DFT results

ThHfN2 (space group R-3m), (10-11) surface by r2SCAN -> work function Φ 3.3 eV
Gd1 Ge2 Li1 Zn2 (space group P6_3/mmc) by r2SCAN -> modulus of rigidity 46 GPa, Young's modulus of elasticity 114 GPa